DFT results

NiLiF6 in R-3, #148 by r2SCAN+U+rVV10 → max. atomic moment 0.14 Bohr magnetons, magnetisation μ_0M 0.14 T, magnitude of the spin polarisation P at the Fermi energy 100 %, energy by which FM order is favored over the best competing order 109 meV per magnetic atom
CoW in P6_3/mmc, #194 by r2SCAN meta-GGA (remark: the magnetic order is undecided) → max. atomic moment 0.73 Bohr magnetons, magnetisation μ_0M 0.00 T, magnitude of the spin polarisation P at the Fermi energy 0.00 %, energy by which FM order is favored over the best competing order -1 meV per magnetic atom
ScZr2N in P-3m1 by r2SCAN meta-GGA → max. atomic moment 0.10 Bohr magnetons, magnetisation μ_0M 0.00 T, magnitude of the spin polarisation P at the Fermi energy 0.00 %, energy by which FM order is favored over the best competing order -40 meV per magnetic atom
Zr6ULi14N14 in P-3, #147 by r2SCAN meta-GGA (remark: the magnetic order is undecided) → max. atomic moment 1.12 Bohr magnetons, magnetisation μ_0M 0.00 T, energy by which FM order is favored over the best competing order -4 meV per magnetic atom
GdY2Sc3O12 in P1, #1 by r2SCAN meta-GGA (remark: the magnetic order is undecided) → max. atomic moment 6.86 Bohr magnetons, energy by which FM order is favored over the best competing order -1 meV per magnetic atom
Hf2Fe2Ba4O11 in P4/mmm, #123 by r2SCAN meta-GGA → max. atomic moment 3.59 Bohr magnetons, magnetisation μ_0M 0.00 T, energy by which FM order is favored over the best competing order -211 meV per magnetic atom
MoCrO4 in Cmmm, #65 by r2SCAN+U → max. atomic moment 2.43 Bohr magnetons, magnetisation μ_0M 0.73 T, energy by which FM order is favored over the best competing order 23 meV per magnetic atom
V4BaC4 in Cmmm, #65 by r2SCAN meta-GGA → max. atomic moment 0.43 Bohr magnetons, magnetisation μ_0M 0.00 T, magnitude of the spin polarisation P at the Fermi energy 0.00 %, energy by which FM order is favored over the best competing order -32.9 meV per magnetic atom